With r2SCAN, we obtain for Co<sub>i</sub> in tetragonal PbTiO<sub>3</sub> [P4mm] a closest cobalt–oxygen distance, charge state +3 of 1.81 angstrom, a closest cobalt–oxygen distance, charge state +2 of 1.83 angstrom and a closest cobalt–oxygen distance, charge state +1 of 1.90 angstrom.
With DD-RSH-CAM, we obtain for Co<sub>Cu</sub> in cuprite Cu<sub>2</sub>O (remark: this charge state isn't settled) a closest cobalt–oxygen distance, charge state +2 of 1.86 angstrom, a displacement of Co from the lattice site in charge state +2 of 0.02 angstrom, a closest cobalt–oxygen distance, charge state +1 of 1.86 angstrom, a displacement of Co from the lattice site in charge state +1 of 0.00 angstrom, a closest cobalt–oxygen distance, charge state 0 of 1.86 angstrom and a displacement of Co from the lattice site in charge state 0 of 0.00 angstrom.
With DD-RSH-CAM, we obtain for Co<sub>Zn</sub> in ZnInGaO<sub>4</sub> [R3m] a closest cobalt–oxygen distance, charge state +3 of 1.79 angstrom, a displacement of Co from the lattice site in charge state +3 of 0.01 angstrom, a closest cobalt–oxygen distance, charge state +2 of 1.83 angstrom, a displacement of Co from the lattice site in charge state +2 of 0.15 angstrom, a closest cobalt–oxygen distance, charge state +1 of 1.86 angstrom and a displacement of Co from the lattice site in charge state +1 of 0.10 angstrom.